Calculated properties

At the DFT-PBEsol level, a platinum atom occupying a bismuth lattice site (site 2 of 2) in bismuth orthotantalate (P-1) (1/4 substitution) shows a substitution energy E_sub of 3.9 eV.

At the DFT (LDA) level, an aluminum atom occupying a germanium lattice site (site 1 of 5) in Ti4GaGe7 (C2) (1/28 substitution) (remark: doubtful: it includes the strain energy of another functional's geometry) shows a substitution energy E_sub of 0.1 eV.

At the DFT-r2SCAN level, Sb substituting for Si (site 1 of 6) in PdNi2Si3 (P4mm) (1 in 24) shows a substitution energy E_sub of 2.0 eV.

According to DFT-r2SCAN, a zirconium atom occupying a hafnium lattice site in HfTiInAl (P4mm) (1/8 substitution) has a substitution energy E_sub of -0.2 eV.

At the BEEF-vdW level, a lead atom occupying a molybdenum lattice site (next to 8 Mo) in ordered W0.375Mo0.625 (Im-3m) (1/20 substitution) (remark: doubtful: it includes the strain energy of another functional's geometry) shows a substitution energy E_sub of 2.4 eV.

At the DFT-PBEsol level, an arsenic atom occupying a manganese lattice site in orthorhombic MnAl6 (1/4 substitution) shows a substitution energy E_sub of 2.5 eV.

According to DFT (LDA), a gallium atom occupying a cadmium lattice site in chalcopyrite cadmium tin diarsenide (1/8 substitution) (remark: doubtful: it includes the strain energy of another functional's geometry) has a substitution energy E_sub of -0.1 eV.

According to DFT-PBEsol, a carbon atom occupying a nitrogen lattice site (site 1 of 2) in dimanganese nitride (P-31m) (1/9 substitution) has a substitution energy E_sub of 0.8 eV.

According to SOGGA11, a chromium atom occupying a vanadium lattice site (site 2 of 2) in V3Mo8 (C2/m) (1/9 substitution) (remark: doubtful: it includes the strain energy of another functional's geometry) has a substitution energy E_sub of 0.5 eV.

According to DFT-r2SCAN, a titanium atom occupying a tantalum lattice site in Ta2WMo2Si3 (C2/c) (1/8 substitution) has a substitution energy E_sub of -0.5 eV.

At the MACE-MPA-0 (machine-learned potential) level, a gallium atom occupying a germanium lattice site in Cu2CdGeSe2Te2 (C2) (1/4 substitution) shows a substitution energy E_sub of -0.7 eV.

At the DFT (LDA) level, a platinum atom occupying a gold lattice site in CaY2Au2CuIn3 (Cm) (1/6 substitution) (remark: doubtful: it includes the strain energy of another functional's geometry) shows a substitution energy E_sub of -0.6 eV.

According to DFT-r2SCAN, a chlorine atom occupying an oxygen lattice site in inverse perovskite Sr3GeO (Pnma) (1/8 substitution) has a substitution energy E_sub of 3.3 eV.

At the DFT-HSE06 level, Sc substituting for Ca in Ca2Pd6As3 (P31m) (1 in 6) shows a substitution energy E_sub of 0.3 eV.

According to DFT-HSE06, Pb substituting for Sn in Ba5Ga5Sn (P-6m2) (1 in 4) has a substitution energy E_sub of 0.1 eV.

According to DFT-r2SCAN, a lutetium atom occupying a scandium lattice site in scandium orthoaluminate perovskite (Pnma) (1/8 substitution) has a substitution energy E_sub of 0.0 eV.

According to DFT-HSE06, C substituting for O (site 4 of 4) in Al2SiO5 (Pnnm) (1 in 20) has a substitution energy E_sub of 9.0 eV.

According to r2SCAN+SOC, a barium atom occupying a strontium lattice site (next to 12 Al, 3 Ca and 1 Sr) in ordered Sr0.75Ca0.25Al2 (R3m) (1/12 substitution) (remark: doubtful) has a substitution energy E_sub of 0.3 eV.

At the r2SCAN+D3(BJ)-ATM level, a hafnium atom occupying a lanthanum lattice site in LaScZn2 (P4/mmm) (1/8 substitution) shows a substitution energy E_sub of 1.1 eV.

At the PET-OMat-S (machine-learned potential) level, a cobalt atom occupying a ruthenium lattice site (8-fold site) in Y3NbRu4 (P4/mmm) (1/16 substitution) shows a substitution energy E_sub of 0.3 eV.

At the DFT (LDA) level, a substitutional bismuth atom in trigonal elemental selenium (1/27 substitution) (remark: doubtful) shows a substitution energy E_sub of 0.0 eV.

At the DFT-r2SCAN level, a cobalt atom occupying an iridium lattice site in La2Ir2Ni (C2/m) (1/12 substitution) shows a substitution energy E_sub of 1.6 eV.

According to BEEF-vdW, a zinc atom occupying an aluminum lattice site in Co3PtAl4 (P4/mmm) (1/16 substitution) (remark: doubtful: it includes the strain energy of another functional's geometry) has a substitution energy E_sub of 1.0 eV.

According to DFT-r2SCAN, a carbon atom occupying a nitrogen lattice site in η-Ti3N2 (1/14 substitution) has a substitution energy E_sub of 1.7 eV.